DFT results

Within an index that was given by hand, TaDyON2 (No. 33) (gap: HSE06, wavelength: 193, period: 100, width: 30, height: 150) (remark: with an index that was given by hand) is found to have a transmission of the wire grid at 193 nm of 28 %, a refractive index n of the film at 193 nm of 2.21 and an imaginary refractive index k of the film at 193 nm of 1.17.

BaLa2Se2F4 (I4/mmm) (gap: HSE06, wavelength: 193, period: 100, width: 30, height: 150) was studied in an index that was given by hand (remark: with an index that was given by hand), where its transmission of the wire grid at 193 nm equals 28 %, its refractive index n of the film at 193 nm equals 2.21 and its imaginary refractive index k of the film at 193 nm equals 1.17.